formula, symmetry, method, DOS near EF (about ±0.4 eV) [states/eV per atom]
NaTcCl6, "R-3m, No. 166", SOGGA, 0.999